At the DFT (PBEsol) level, Sr2Au3Bi (space group P21/m) shows a bulk modulus B of 58 GPa.
At the r2SCAN+U level, Li4Ti5V3O16 (space group Cm) shows a maximum on-site magnetic moment of 1.86 Bohr magnetons, a μ_0M_s of 0.00 T and an energy by which FM order is favored over the best competing order of -2 meV per magnetic atom.
At the r2SCAN+rVV10 level, the NaAsS2 (100) surface (space group P21/c) shows an E_surf of 0.27 J m-2.
According to r2SCAN+rVV10, Ta2TeSe2 (space group P21/m) has a total magnetic moment per atom of 0.00 Bohr magnetons per atom.
According to DFT (PBEsol), ZrNb2C3 (space group P-3m1) has a phonon contribution to the resistivity at T = 300 K along the best-conducting axis of 21.46 uOhm cm, a ratio of the largest to the smallest principal resistivity of 1.02, a phonon-limited electrical resistivity at 77 K from the Ziman formula of 1.94 uOhm cm, a temperature coefficient of resistivity (TCR) due to electron-phonon scattering at 300 K of 0.445 % per K, a Drude relaxation time at 300 K of 7.2 fs and a DFT-PBEsol intraband plasma frequency of 5.59 eV.
According to Boltzmann equation in the hybrid HSE06, with Mo's mass set to 24.3, Mg3MoN4 (space group Pmn21) (temperature: 300, grain: 20, mass of: Mo, mass: 24.3) has an off-diagonal share of the phonon thermal conductivity at 300 K in an HSE06 BTE calculation with the mass of one atomic species changed of 0.85 %, a relative contribution of four-phonon processes to the scattering of heat-carrying modes at 300 K, from the HSE06 Boltzmann transport equation with the atomic mass of one element modified of 2.8 %, a κL-weighted median phonon MFP at 300 K (HSE06 BTE, one element's atomic mass modified) of 131.5 nm, an a-axis lattice thermal conductivity at 300 K (BTE, HSE06, atomic mass of one element modified) of 40.07 W/(m K), a HSE06 phonon thermal conductivity in the b direction at 300 K from Boltzmann transport theory with one element's mass artificially altered of 35.97 W/(m K) and a c-axis lattice thermal conductivity κl at T = 300 K from Boltzmann transport with the HSE06 hybrid functional and a modified mass for one element of 41.65 W/(m K).
According to r2SCAN meta-GGA, MnCo3Ga4 (space group P4/mmm) has a bulk modulus B of 146 GPa.
According to r2SCAN meta-GGA, the BiScO4 (100) surface (space group I41md) has an ionization potential (IP) of 7.43 eV.
According to r2SCAN meta-GGA, Ca3SnTe4 (space group R-3m) has a bulk modulus B of 41 GPa.
According to HSE06 hybrid DFT, BaMg5Bi4 (space group P-3m1) has a calculated smallest direct gap of 0.66 eV.
According to r2SCAN meta-GGA, TaVSi4 (space group P2) has a total magnetic moment per atom of 0.00 Bohr magnetons per atom.
At the r2SCAN meta-GGA level, Dy5Ru2Te2 (space group Cmce) shows an enthalpy of formation of -0.93 eV atom⁻¹.
According to PBEsol, with HSE06's band energies, ZnBeTe2 (space group I-42d) (carriers: electrons) has a relative contribution of acoustic phonons to the resistivity for conduction electrons, to the nearest 5 per cent of 10 % and a conduction-band density-of-states mass from the HSE06 band structure of 0.71 m0.
According to r2SCAN meta-GGA, CsPO2N2H4 (space group P43212) has a modulus of rigidity (G) of 12 GPa and a modulus of elasticity in tension of 31 GPa.
According to r2SCAN meta-GGA, Ta7B4C4 (space group Immm) has an average volume per atom of 10.8 A^3/atom.
At the r2SCAN meta-GGA level, the La3Pd4Ge4 (107) surface (space group Immm) shows a work function φ of 3.68 eV.